DFT results

BaPbSnF6 [P4/nmm, #129], element: F, temperature: 800, vacancies: 0
functional: PET-MAD corrected by r2SCAN+U, by classical dynamics
log₁₀ F tracer diffusivity (or upper bound) in the defect-free crystal at 800 K from MD with a DFT-corrected potential: -5.46 cm²/s
log₁₀ σ_F (ionic, 800 K, perfect crystal, value or upper limit): -0.16 log₁₀ of S/cm

Sr3TaF11 [P2_1/c, #14], element: F, temperature: 800, vacancies: 0
functional: PET-MAD corrected by r2SCAN+rVV10, by classical dynamics
remark: an upper limit
log₁₀ F tracer diffusivity (or upper bound) in the defect-free crystal at 800 K from MD with a DFT-corrected potential: -6.84 cm²/s
log₁₀ σ_F (ionic, 800 K, perfect crystal, value or upper limit): -1.78 log₁₀ of S/cm

Rb2SrPbF6 [P2_1/c, #14], element: F, temperature: 800, vacancies: 0
functional: PET-MAD corrected by r2SCAN+U, by classical dynamics
remark: an upper limit
log₁₀ F tracer diffusivity (or upper bound) in the defect-free crystal at 800 K from MD with a DFT-corrected potential: -7.18 cm²/s
log₁₀ σ_F (ionic, 800 K, perfect crystal, value or upper limit): -2.51 log₁₀ of S/cm